Computed values

With rev-vdW-DF2, we obtain for Hf3Ta5C8 in R-3m (lattice fixed to that of Ta5Nb3C8) a density of states within about 0.4 eV of the Fermi level of 0.256 states/eV per atom.